Simulation summary

With DFT-r2SCAN, we obtain for Au2 Hg1 Th1 (#225) a CIE L* of 74, an a* (CIELAB colour) of 16, a CIE 1976 b* coordinate of 13 and a colour coordinate C* (CIELAB) of 20.
With DFT-HSE06, we obtain for Dy1 Pt1 Sb1 (#216) (remark: 4f levels left out) a calculated smallest direct gap of 0.77 eV.
With DFT-r2SCAN, we obtain for F8 Li1 Na1 Tl2 (#10) a per-atom electron population of the occupied Tl(6s) states of 0.6, a barycentre of the filled part of the Tl 6s band referenced to the valence band edge E$_v$ of -4.45 eV, a per-atom electron population of the occupied Tl(6p) states of 0.5, a barycentre of the filled part of the Tl 6p band referenced to the valence band edge E$_v$ of -2.42 eV, a per-atom electron population of the occupied F(2p) states of 5.6 and a barycentre of the filled part of the F 2p band referenced to the valence band edge E$_v$ of -1.37 eV.
Calculations on the 119Sn Mössbauer spectrum of SrPd2GaSn (P4/nmm) with DFT-r2SCAN yield a Sn Mössbauer isomer shift with respect to CaSnO$_3$ or SnO$_2$ of 1.83 mm/s, a QS(Sn) of -0.15 mm/s, an electric field gradient V$_{zz}$ at Sn of 1.77 ×10²¹ V/m² and an asymmetry parameter of the electric field gradient at Sn of 0.00.